DFT results

r²SCAN+rVV10 predicts that a Pt(001)/BaO-terminated BaZrO₃(001) stack has an interface distance d_int of 2.45 Å.
r²SCAN+rVV10 gives R-3m Bi(01-12) on P42/m PdS(001) (remark: this method failed a lab check: work of separation) a work of interfacial separation of 1.10 J/m2.
r²SCAN+rVV10 with HSE06 band edges predicts that F-43m InSb(110) on P-4m2 InGaAs2(112) [zincblende (110)] has a valence band lineup (InSb measured from InGaAs₂) of 0.212 eV and a conduction band lineup (InSb measured from InGaAs₂) of -0.258 eV.
dielectric-dependent PBE0 gives an a-Y₀.₉Si₀.₁O₁.₅₅/4H-SiC gate stack (remark: a learned potential made the glass) a calculated electronic band gap of the insulating layer of 6.02 eV.
r²SCAN+rVV10 with HSE06 band edges gives Pnnm RuSb2(110) on P-4m2 InGaP2(112) [zincblende (110)] a valence band lineup (RuSb₂ measured from InGaP₂) of 0.137 eV and a conduction band lineup (RuSb₂ measured from InGaP₂) of -1.12 eV.
r²SCAN+rVV10 with HSE06 band edges gives Fm-3m Au(111) on C2/c PrNbO4(22-1) (remark: this method failed a lab check: a barrier's change between two metals on one substrate; 4f levels left out) an n-SBH of 2.13 eV and a p-SBH of 3.11 eV.
r²SCAN+rVV10 predicts that Ba₃Nb₂O₈(01-12)/Bi₂Al₄O₉(100) has a work of interfacial separation of 0.707 J/m2, a shortest nearest-neighbour distance across the interface of 2.30 Å and an interface dipole (ID) of 0.106 eV.
HSE06 with spin–orbit coupling gives the Ga₀.₀₆₂₅In₀.₉₃₇₅P/Al₀.₃₁₂₅In₀.₆₈₇₅As heterojunction, pseudomorphic on InP(001) a conduction band lineup (Al0.3125In0.6875As measured from Ga0.0625In0.9375P) of -0.0381 eV, a valence band lineup (Ga0.0625In0.9375P measured from Al0.3125In0.6875As) of -0.324 eV, a calculated energy gap of Ga0.0625In0.9375P of 1.36 eV and a calculated energy gap of Al0.3125In0.6875As of 1.00 eV.
r²SCAN+rVV10 gives In(101)/hexagonal BN(0001) (remark: this method failed a lab check: work of separation) a work of interfacial separation of 0.335 J/m2.
r2SCAN gives the Zr/a-Al₂O₃ interface (remark: a learned potential made the glass; this method failed a lab check: effective work function on HfO₂) an effective metal work function of 3.66 eV.
r²SCAN+rVV10 gives P63/mmc Hf(10-11) on F-43m ZnSe(110) (remark: this method failed a lab check: work of separation) a work of interfacial separation of 2.14 J/m2.
r²SCAN+rVV10 with HSE06 band edges gives Ge₂Sb₂Te₅(0001)/NaAlF₄(010) a valence band lineup (Ge₂Sb₂Te₅ measured from NaAlF₄) of 5.30 eV and a conduction band lineup (Ge₂Sb₂Te₅ measured from NaAlF₄) of -3.66 eV.